Computed values

Crystal  Space group  Case  Method  Remark  Phonon thermal conductivity at 300 K with the defect's mass mismatch but unchanged force constants [W/(m K)]
4H-SiC  P63mc, hexagonal  In_{C} defect, 4H phase, 1×10²⁰ defects/cm³ on C h sites, +2 charge state, spin moment 3 μ_B each, excluding scattering by free carriers, isotropic average  PBEsol (partly with r2SCAN force constants) + T-matrix and Boltzmann transport  the same calculation in r2SCAN missed its lab check on dopants that give free carriers; leaves out scattering by the defect's spin or reorientation; from a small supercell, whose images affect the defect strongly  151